DFT results

At the ωB97M-V/C-PCM//B3LYP-D4 level, the NH3-assisted Si(NH2)(OH)2-N(SiH3)2 + H2O reaction (aqueous Si–N cleavage, silicon nitride cluster model) (3 further explicit waters, etchant at 1 mol/L, associative path) (remark: this method missed its lab check; ωB97M-V's Si-N barriers are far below those from measured etch rates) shows a maximum Gibbs energy rise from the reactants or any minimum to a later transition state at 25 °C of 73.9 kJ mol⁻¹ and a log10 of the Eyring rate constant per bond (s⁻¹) at 25 °C and 1 M etchant of -0.2. According to r²SCAN-D4/SMD//B3LYP-D4, the aqueous oxidation of the Si-Si bond of SiHF2-SiH3 (a cluster model of silicon) by H2O2 with HCl (3 further explicit waters, etchant at 1 mol/L, its parts already together, multistep oxidation) (remark: this method missed its lab check) has a maximum Gibbs energy rise from the reactants or any minimum to a later transition state at 25 °C of 37.5 kJ mol⁻¹ and a log10 of the pseudo-first-order Eyring rate constant per bond in s⁻¹ at 25 °C and 1 mol/L preassociated etchant of 6.2. At the PBE0-D3(BJ)/SMD//B3LYP-D4 level, HF2⁻-induced Ge–Ge cleavage of Ge(GeH3)(OH)F-GeH3 in water (cluster model for Ge) (3 further explicit waters, etchant at 1 mol/L, associative path) (remark: this method missed its lab check; ωB97M-V's barriers for Ge and SiGe are far above those from measured etch rates) shows a maximum Gibbs energy rise from the reactants or any minimum to a later transition state at 25 °C of 125.6 kJ mol⁻¹ and a log10 of the Eyring rate constant per bond (s⁻¹) at 25 °C and 1 M etchant of -9.2. At the r²SCAN-D4/SMD//B3LYP-D4 level, neutral Si–O bond hydrolysis in SiF3–OSi(OH)3 (SiO2 cluster model) in water (4 further explicit waters, in pure water, associative path) (remark: this method missed its lab check) shows a maximum Gibbs energy rise from the reactants or any minimum to a later transition state at 25 °C of 38.8 kJ mol⁻¹ and a decadic logarithm of the Eyring–Polanyi rate per bond in s⁻¹ at 25 °C in neat water of 6.0. According to r²SCAN-D4/SMD//B3LYP-D4, HF2⁻ attack on a Si(OSiH3)F2-OSiH3 cluster representing SiO2 with Si–O bond rupture in aqueous medium (2 further explicit waters, etchant at 1 mol/L, an alternative to the lowest path found, associative path) (remark: this method missed its lab check) has a maximum Gibbs energy rise from the reactants or any minimum to a later transition state at 25 °C of 21.3 kJ mol⁻¹. According to ωB97M-V/SMD//B3LYP-D4, the aqueous cleavage of the W-N bond of WO2(OH)-NHWO2OH (a cluster model of the oxidised surface of a nitride of W) by H3PO4 (3 further explicit waters, etchant at 1 mol/L, a path on which the metal first binds the new group) (remark: this method missed its lab check; the vibrations don't confirm a saddle; the metal has fewer neighbors than in many solids, so may react far more easily than its film; the metal may hold too few waters; ωB97M-V's barriers on metals are below measured ones; forms with a further bridge, which can be much lower, were left out) has a maximum Gibbs energy rise from the reactants or any minimum to a later transition state at 25 °C of 32.2 kJ mol⁻¹ and a log10 of the Eyring rate constant per bond (s⁻¹) at 25 °C and 1 M etchant of 7.2. According to ωB97M-V/SMD//B3LYP-D4, the aqueous cleavage of the Ge-O bond of Ge(GeH3)3-OH (a cluster model of germanium) by water (3 further explicit waters, in pure water, associative path) (remark: this method missed its lab check) has a maximum Gibbs energy rise from the reactants or any minimum to a later transition state at 25 °C of 106.8 kJ mol⁻¹ and a decadic logarithm of the Eyring–Polanyi rate per bond in s⁻¹ at 25 °C in neat water of -5.9. According to PBE0-D3(BJ)/SMD//B3LYP-D4, OH⁻ attack on a SiF3-OSiH3 cluster representing SiO2 with Si–O bond rupture in aqueous medium (2 further explicit waters, etchant at 1 mol/L, associative path) (remark: this method missed its lab check) has a maximum Gibbs energy rise from the reactants or any minimum to a later transition state at 25 °C of 69.2 kJ mol⁻¹ and a log10 of the Eyring rate constant per bond (s⁻¹) at 25 °C and 1 M etchant of 0.7.